Relaxed structures from a DFT study of HCOO adsorbed on Ru(10-15) precovered with 1.8 (Cp) per nm²

They can include metastable forms and reference structures, such as a clean host or a free molecule. Learned potentials proposed many of the starting structures, and made any amorphous part.

A slab (C16H16O2Ru100), relaxed in rev-vdW-DF2 with the first 50 atoms held:
134
Lattice="14.2115 0 0 -6.4626 11.9131 0 0 0 25" pbc="T T F"
Ru 7.378 0.919 6
Ru 6.086 3.301 6
Ru 4.793 5.684 6
Ru 3.501 8.067 6
Ru 2.208 10.449 6
Ru 0.273 0.148 6.134
Ru -1.02 2.53 6.134
Ru -2.312 4.913 6.134
Ru -3.605 7.296 6.134
Ru -4.897 9.678 6.134
Ru 4.793 1.058 6.803
Ru 3.501 3.441 6.803
Ru 2.208 5.824 6.803
Ru 0.916 8.206 6.803
Ru -0.377 10.589 6.803
Ru 11.899 0.287 6.937
Ru 10.607 2.67 6.937
Ru 9.314 5.053 6.937
Ru 8.022 7.435 6.937
Ru 6.729 9.818 6.937
Ru 2.208 1.198 7.607
Ru 0.916 3.581 7.607
Ru -0.377 5.963 7.607
Ru -1.669 8.346 7.607
Ru -2.962 10.729 7.607
Ru 9.314 0.427 7.741
Ru 8.022 2.81 7.741
Ru 6.729 5.192 7.741
Ru 5.437 7.575 7.741
Ru 4.144 9.957 7.741
Ru -0.377 1.338 8.411
Ru -1.669 3.72 8.411
Ru -2.962 6.103 8.411
Ru -4.254 8.485 8.411
Ru -5.547 10.868 8.411
Ru 6.729 0.567 8.544
Ru 5.437 2.949 8.544
Ru 4.144 5.332 8.544
Ru 2.852 7.714 8.544
Ru 1.559 10.097 8.544
Ru 11.25 1.477 9.214
Ru 9.957 3.86 9.214
Ru 8.665 6.242 9.214
Ru 7.372 8.625 9.214
Ru 6.08 11.008 9.214
Ru 4.144 0.706 9.348
Ru 2.852 3.089 9.348
Ru 1.559 5.471 9.348
Ru 0.267 7.854 9.348
Ru -1.026 10.237 9.348
Ru 8.671 1.619 10.004
Ru 7.38 4.01 10.008
Ru 6.088 6.382 10.02
Ru 4.793 8.768 10.011
Ru 3.498 11.15 10.021
Ru 1.565 0.852 10.125
Ru 0.272 3.228 10.122
Ru -1.014 5.619 10.121
Ru -2.31 7.997 10.122
Ru -3.603 10.384 10.114
Ru 6.082 1.758 10.785
Ru 4.793 4.137 10.772
Ru 3.495 6.523 10.792
Ru 2.206 8.905 10.775
Ru 0.918 11.292 10.781
Ru 13.184 0.983 10.946
Ru 11.893 3.371 10.929
Ru 10.596 5.741 10.95
Ru 9.301 8.138 10.938
Ru 8.017 10.512 10.951
Ru 3.469 1.881 11.639
Ru 2.152 4.257 11.615
Ru 0.889 6.653 11.644
Ru -0.426 9.029 11.615
Ru -1.701 11.418 11.646
Ru 10.586 1.115 11.697
Ru 9.286 3.5 11.718
Ru 8.019 5.891 11.712
Ru 6.709 8.279 11.709
Ru 5.431 10.649 11.704
Ru 0.881 2.01 12.337
Ru -0.386 4.42 12.318
Ru -1.717 6.812 12.333
Ru -3.005 9.168 12.334
Ru -4.299 11.548 12.342
Ru 4.111 8.405 12.448
Ru 7.968 1.281 12.451
Ru 6.712 3.608 12.452
Ru 5.439 6.019 12.546
Ru 2.832 10.792 12.553
Ru 12.576 2.242 13.128
Ru 10.006 6.977 13.086
Ru 8.712 9.357 13.126
Ru 7.424 11.72 13.126
Ru 5.461 1.431 13.206
Ru 4.147 3.768 13.226
Ru 11.313 4.598 13.156
Ru 2.871 6.169 13.249
Ru 1.509 8.562 13.226
Ru 0.256 10.991 13.255
C 6.018 5.338 14.715
C 5.399 6.626 14.718
C 2.789 11.453 14.714
H 9.943 0.374 14.812
H 7.095 5.185 14.797
H 5.956 7.555 14.848
C 3.191 10.081 14.792
H 4.231 9.766 14.909
H 9.679 2.782 15.149
C -1.176 3.114 15.139
C 10.714 3.122 15.136
C 5.019 4.327 15.096
C -1.659 4.504 15.143
C 3.977 6.459 15.084
O 8.104 9.268 15.124
O 7.051 11.279 15.133
C 1.358 11.53 15.08
C 11.877 2.256 15.178
C 2.035 9.262 15.174
C 11.123 4.485 15.301
C 3.754 5.028 15.253
H -1.023 5.365 15.341
C 0.906 10.181 15.302
H 11.874 1.22 15.521
H -0.172 2.834 15.456
H 7.384 0.497 15.552
H 5.286 3.438 15.671
H 10.495 5.3 15.662
H 3.477 7.191 15.716
C 7.448 10.201 15.676
H 2.903 4.614 15.794
H 2.117 8.391 15.825
H -0.017 9.914 15.819
H 7.189 10.062 16.744

A slab (C16H16O2Ru100), relaxed in rev-vdW-DF2 with the first 50 atoms held:
134
Lattice="14.2115 0 0 -6.4626 11.9131 0 0 0 25" pbc="T T F"
Ru 7.378 0.919 6
Ru 6.086 3.301 6
Ru 4.793 5.684 6
Ru 3.501 8.067 6
Ru 2.208 10.449 6
Ru 0.273 0.148 6.134
Ru -1.02 2.53 6.134
Ru -2.312 4.913 6.134
Ru -3.605 7.296 6.134
Ru -4.897 9.678 6.134
Ru 4.793 1.058 6.803
Ru 3.501 3.441 6.803
Ru 2.208 5.824 6.803
Ru 0.916 8.206 6.803
Ru -0.377 10.589 6.803
Ru 11.899 0.287 6.937
Ru 10.607 2.67 6.937
Ru 9.314 5.053 6.937
Ru 8.022 7.435 6.937
Ru 6.729 9.818 6.937
Ru 2.208 1.198 7.607
Ru 0.916 3.581 7.607
Ru -0.377 5.963 7.607
Ru -1.669 8.346 7.607
Ru -2.962 10.729 7.607
Ru 9.314 0.427 7.741
Ru 8.022 2.81 7.741
Ru 6.729 5.192 7.741
Ru 5.437 7.575 7.741
Ru 4.144 9.957 7.741
Ru -0.377 1.338 8.411
Ru -1.669 3.72 8.411
Ru -2.962 6.103 8.411
Ru -4.254 8.485 8.411
Ru -5.547 10.868 8.411
Ru 6.729 0.567 8.544
Ru 5.437 2.949 8.544
Ru 4.144 5.332 8.544
Ru 2.852 7.714 8.544
Ru 1.559 10.097 8.544
Ru 11.25 1.477 9.214
Ru 9.957 3.86 9.214
Ru 8.665 6.242 9.214
Ru 7.372 8.625 9.214
Ru 6.08 11.008 9.214
Ru 4.144 0.706 9.348
Ru 2.852 3.089 9.348
Ru 1.559 5.471 9.348
Ru 0.267 7.854 9.348
Ru -1.026 10.237 9.348
Ru 8.671 1.619 10.005
Ru 7.379 4.01 10.008
Ru 6.088 6.382 10.021
Ru 4.793 8.768 10.01
Ru 3.498 11.151 10.02
Ru 1.566 0.851 10.125
Ru 0.271 3.228 10.121
Ru -1.014 5.619 10.12
Ru -2.309 7.997 10.123
Ru -3.602 10.384 10.115
Ru 6.08 1.758 10.785
Ru 4.793 4.136 10.771
Ru 3.495 6.522 10.792
Ru 2.207 8.905 10.769
Ru 0.919 11.291 10.781
Ru 13.183 0.983 10.948
Ru 11.891 3.371 10.931
Ru 10.594 5.742 10.948
Ru 9.301 8.138 10.937
Ru 8.018 10.512 10.95
Ru 3.469 1.881 11.638
Ru 2.151 4.256 11.614
Ru 0.887 6.652 11.645
Ru -0.423 9.032 11.62
Ru -1.699 11.418 11.649
Ru 10.587 1.116 11.697
Ru 9.284 3.501 11.717
Ru 8.019 5.891 11.713
Ru 6.708 8.279 11.71
Ru 5.431 10.649 11.703
Ru 0.879 2.009 12.337
Ru -0.385 4.418 12.317
Ru -1.719 6.807 12.335
Ru -3.003 9.168 12.335
Ru -4.299 11.547 12.343
Ru 4.111 8.404 12.447
Ru 7.965 1.281 12.452
Ru 6.71 3.607 12.453
Ru 5.434 6.02 12.547
Ru 2.825 10.788 12.538
Ru 12.58 2.242 13.135
Ru 10.005 6.978 13.086
Ru 8.712 9.355 13.124
Ru 7.424 11.719 13.127
Ru 5.461 1.434 13.208
Ru 4.142 3.77 13.225
Ru 11.313 4.598 13.154
Ru 1.505 8.561 13.226
Ru 2.867 6.17 13.25
Ru 0.264 10.996 13.268
C 5.99 5.336 14.726
C 5.392 6.633 14.721
C 2.875 11.36 14.7
H 10.104 0.213 14.801
H 7.065 5.164 14.809
H 5.964 7.552 14.848
C 3.157 9.956 14.805
H 4.168 9.554 14.905
H 9.711 2.602 15.125
C 10.722 3.008 15.136
C 4.976 4.34 15.105
C 3.967 6.488 15.086
O 8.099 9.257 15.121
O 7.048 11.268 15.133
C 1.46 11.557 15.073
C 11.935 2.224 15.199
C -1.178 3.156 15.151
C -1.747 4.513 15.159
C 1.945 9.249 15.207
C 11.036 4.398 15.286
C 3.721 5.064 15.257
C 0.898 10.262 15.332
H -1.17 5.408 15.387
H 7.549 0.576 15.497
H 11.999 1.188 15.538
H -0.155 2.938 15.455
H 10.347 5.168 15.634
H 5.228 3.451 15.687
H 3.469 7.234 15.704
C 7.44 10.188 15.673
H 2.861 4.661 15.793
H 1.949 8.356 15.836
H -0.04 10.083 15.858
H 7.176 10.044 16.738

A slab (C16H16O2Ru100), relaxed in rev-vdW-DF2 with the first 50 atoms held:
134
Lattice="14.2115 0 0 -6.4626 11.9131 0 0 0 25" pbc="T T F"
Ru 7.378 0.919 6
Ru 6.086 3.301 6
Ru 4.793 5.684 6
Ru 3.501 8.067 6
Ru 2.208 10.449 6
Ru 0.273 0.148 6.134
Ru -1.02 2.53 6.134
Ru -2.312 4.913 6.134
Ru -3.605 7.296 6.134
Ru -4.897 9.678 6.134
Ru 4.793 1.058 6.803
Ru 3.501 3.441 6.803
Ru 2.208 5.824 6.803
Ru 0.916 8.206 6.803
Ru -0.377 10.589 6.803
Ru 11.899 0.287 6.937
Ru 10.607 2.67 6.937
Ru 9.314 5.053 6.937
Ru 8.022 7.435 6.937
Ru 6.729 9.818 6.937
Ru 2.208 1.198 7.607
Ru 0.916 3.581 7.607
Ru -0.377 5.963 7.607
Ru -1.669 8.346 7.607
Ru -2.962 10.729 7.607
Ru 9.314 0.427 7.741
Ru 8.022 2.81 7.741
Ru 6.729 5.192 7.741
Ru 5.437 7.575 7.741
Ru 4.144 9.957 7.741
Ru -0.377 1.338 8.411
Ru -1.669 3.72 8.411
Ru -2.962 6.103 8.411
Ru -4.254 8.485 8.411
Ru -5.547 10.868 8.411
Ru 6.729 0.567 8.544
Ru 5.437 2.949 8.544
Ru 4.144 5.332 8.544
Ru 2.852 7.714 8.544
Ru 1.559 10.097 8.544
Ru 11.25 1.477 9.214
Ru 9.957 3.86 9.214
Ru 8.665 6.242 9.214
Ru 7.372 8.625 9.214
Ru 6.08 11.008 9.214
Ru 4.144 0.706 9.348
Ru 2.852 3.089 9.348
Ru 1.559 5.471 9.348
Ru 0.267 7.854 9.348
Ru -1.026 10.237 9.348
Ru 8.666 1.62 10.012
Ru 7.378 4.003 10.024
Ru 6.088 6.388 10.009
Ru 4.793 8.768 10.025
Ru 3.504 11.148 10.006
Ru 1.565 0.857 10.126
Ru 0.273 3.227 10.123
Ru -1.022 5.616 10.115
Ru -2.31 7.998 10.126
Ru -3.599 10.378 10.114
Ru 6.06 1.748 10.815
Ru 4.795 4.143 10.781
Ru 3.495 6.524 10.779
Ru 2.203 8.909 10.778
Ru 0.909 11.297 10.774
Ru 13.188 0.983 10.943
Ru 11.892 3.37 10.93
Ru 9.302 8.138 10.934
Ru 8.021 10.513 10.949
Ru 10.594 5.738 10.95
Ru 3.475 1.887 11.625
Ru 2.173 4.267 11.635
Ru 0.867 6.642 11.613
Ru -0.409 9.037 11.641
Ru -1.693 11.416 11.633
Ru 10.583 1.102 11.708
Ru 9.279 3.495 11.718
Ru 7.997 5.888 11.732
Ru 6.723 8.271 11.709
Ru 5.434 10.66 11.698
Ru 0.875 2.011 12.34
Ru -0.384 4.425 12.315
Ru -1.715 6.806 12.333
Ru -3.01 9.161 12.341
Ru -4.294 11.548 12.324
Ru 2.791 10.812 12.45
Ru 8.004 1.238 12.459
Ru 6.705 3.645 12.464
Ru 5.415 5.98 12.455
Ru 4.138 8.416 12.552
Ru 12.572 2.237 13.127
Ru 9.997 6.972 13.083
Ru 8.72 9.361 13.123
Ru 7.437 11.724 13.125
Ru 4.152 3.859 13.228
Ru 11.313 4.591 13.155
Ru 2.865 6.168 13.242
Ru 1.555 8.579 13.236
Ru 0.331 10.94 13.2
Ru 5.468 1.41 13.434
C 4.649 7.915 14.731
C 3.963 9.168 14.729
H 5.731 7.81 14.833
H 4.46 10.135 14.823
H 2.839 1.06 14.905
H 9.613 2.63 15.01
C 3.897 1.237 15.091
C 10.63 3.014 15.071
C 3.693 6.852 15.097
C 2.553 8.938 15.097
O 8.124 9.271 15.125
O 7.053 11.271 15.13
C 11.816 2.188 15.155
C 4.53 2.537 15.16
C -1.267 3.085 15.182
C -1.795 4.458 15.197
C 2.393 7.497 15.249
C 4.884 0.242 15.326
C 10.982 4.387 15.277
H 3.987 3.492 15.355
H -1.198 5.333 15.448
H -1.762 11.082 15.354
H 11.822 1.139 15.452
C 5.931 2.308 15.451
H -0.264 2.83 15.52
C 6.141 0.899 15.551
H 6.675 3.083 15.617
H 10.306 5.173 15.612
H 4.002 5.999 15.706
H 1.992 9.663 15.691
C 7.451 10.193 15.673
H 7.082 0.417 15.81
H 1.559 7.042 15.784
H 7.179 10.047 16.736

A slab (C16H16O2Ru100), relaxed in rev-vdW-DF2 with the first 50 atoms held:
134
Lattice="14.2115 0 0 -6.4626 11.9131 0 0 0 25" pbc="T T F"
Ru 7.378 0.919 6
Ru 6.086 3.301 6
Ru 4.793 5.684 6
Ru 3.501 8.067 6
Ru 2.208 10.449 6
Ru 0.273 0.148 6.134
Ru -1.02 2.53 6.134
Ru -2.312 4.913 6.134
Ru -3.605 7.296 6.134
Ru -4.897 9.678 6.134
Ru 4.793 1.058 6.803
Ru 3.501 3.441 6.803
Ru 2.208 5.824 6.803
Ru 0.916 8.206 6.803
Ru -0.377 10.589 6.803
Ru 11.899 0.287 6.937
Ru 10.607 2.67 6.937
Ru 9.314 5.053 6.937
Ru 8.022 7.435 6.937
Ru 6.729 9.818 6.937
Ru 2.208 1.198 7.607
Ru 0.916 3.581 7.607
Ru -0.377 5.963 7.607
Ru -1.669 8.346 7.607
Ru -2.962 10.729 7.607
Ru 9.314 0.427 7.741
Ru 8.022 2.81 7.741
Ru 6.729 5.192 7.741
Ru 5.437 7.575 7.741
Ru 4.144 9.957 7.741
Ru -0.377 1.338 8.411
Ru -1.669 3.72 8.411
Ru -2.962 6.103 8.411
Ru -4.254 8.485 8.411
Ru -5.547 10.868 8.411
Ru 6.729 0.567 8.544
Ru 5.437 2.949 8.544
Ru 4.144 5.332 8.544
Ru 2.852 7.714 8.544
Ru 1.559 10.097 8.544
Ru 11.25 1.477 9.214
Ru 9.957 3.86 9.214
Ru 8.665 6.242 9.214
Ru 7.372 8.625 9.214
Ru 6.08 11.008 9.214
Ru 4.144 0.706 9.348
Ru 2.852 3.089 9.348
Ru 1.559 5.471 9.348
Ru 0.267 7.854 9.348
Ru -1.026 10.237 9.348
Ru 8.672 1.617 10.001
Ru 7.381 4.009 10.011
Ru 6.089 6.383 10.023
Ru 4.793 8.769 10.01
Ru 3.498 11.15 10.017
Ru 1.568 0.852 10.126
Ru 0.275 3.229 10.124
Ru -1.014 5.619 10.121
Ru -2.312 7.995 10.121
Ru -3.604 10.383 10.115
Ru 6.081 1.756 10.786
Ru 4.796 4.146 10.78
Ru 3.495 6.526 10.77
Ru 2.203 8.906 10.79
Ru 0.91 11.293 10.774
Ru 13.187 0.982 10.944
Ru 11.896 3.37 10.928
Ru 9.299 8.134 10.939
Ru 10.596 5.738 10.951
Ru 8.019 10.51 10.951
Ru 3.472 1.879 11.647
Ru 2.169 4.255 11.622
Ru 0.887 6.653 11.645
Ru -0.432 9.019 11.611
Ru -1.699 11.414 11.64
Ru 10.592 1.116 11.693
Ru 9.29 3.495 11.721
Ru 8.013 5.885 11.717
Ru 6.713 8.28 11.711
Ru 5.429 10.645 11.703
Ru 0.885 2.011 12.338
Ru -0.384 4.422 12.32
Ru -1.719 6.815 12.333
Ru -3.008 9.166 12.334
Ru -4.299 11.548 12.342
Ru 4.116 8.395 12.446
Ru 7.972 1.276 12.451
Ru 6.709 3.599 12.451
Ru 5.415 6.014 12.54
Ru 2.844 10.799 12.551
Ru 12.573 2.242 13.124
Ru 10.006 6.974 13.086
Ru 8.712 9.355 13.127
Ru 7.423 11.719 13.124
Ru 5.473 1.412 13.207
Ru 11.31 4.594 13.157
Ru 2.833 6.122 13.227
Ru 1.558 8.561 13.246
Ru 0.254 10.948 13.229
Ru 4.193 3.75 13.268
C 5.944 5.738 14.7
C 3.332 10.367 14.726
C 2.608 11.598 14.721
H 9.542 0.662 14.812
H 7.006 5.967 14.8
C 4.912 6.729 14.807
H 5.117 7.797 14.913
H 4.414 10.311 14.851
H 9.62 2.881 15.118
C -1.222 3.092 15.146
C 10.667 3.182 15.107
C 5.348 4.438 15.066
C 2.402 9.28 15.093
O 8.118 9.276 15.129
C 1.21 11.334 15.1
O 7.049 11.279 15.132
C 11.802 2.272 15.151
C -1.661 4.496 15.153
C 3.663 6.087 15.207
C 11.122 4.526 15.304
C 3.956 4.66 15.334
H -0.999 5.339 15.347
C 1.089 9.892 15.256
H 11.751 1.234 15.486
H -0.235 2.778 15.485
H 5.936 3.619 15.479
H 7.085 0.136 15.68
H 10.521 5.362 15.661
H 2.727 8.449 15.718
C 7.456 10.206 15.678
H 2.918 6.569 15.844
H 0.265 9.414 15.785
H 3.307 3.966 15.87
H 7.201 10.069 16.746
